## Al$_{3}$InAs$_{4}$ (P$\bar{4}$3m, cubic), calcium atom occupying an aluminum lattice site (Ca$_{\mathrm{Al}}$), ordered alloy
DFT-r2SCAN results
QTAIM charge of the Ca atom with the defect in the -1 charge state: 1.41 e

## orthorhombic antimony selenide, calcium atom occupying an antimony lattice site (Ca$_{\mathrm{Sb}}$), Wyckoff 4c, CN = 6 (Se), d$_{avg}$ = 2.95 Å
r2SCAN+rVV10 results
QTAIM charge of the Ca atom with the defect in the +1 charge state: 1.50 e
QTAIM charge of the Ca atom with the defect in the -1 charge state: 1.50 e